| compound | case | theory | remark | Rh 3d5/2 binding energy (referenced to the Fermi level, calibrated to one measured line) [eV] | rhodium 3d5/2 core-electron binding energy shift (ΔCEBE) from the same level in the substrate [eV] |
|---|---|---|---|---|---|
| clean Rh(111) | surface Rh atom (bonded to 9 Rh, and to Si of the adsorbate; 0.1 Å above the adsorbate-free surface's top heavy atom; one of 2 alike) beside intact adsorbed SiCl2, surface coverage 1.01 nm⁻² | PBEsol ΔSCF on r²SCAN+rVV10 geometries | its lab check passed, but had no case like this; at best metastable, as a reacted form is lower | 306.95 | -0.27 |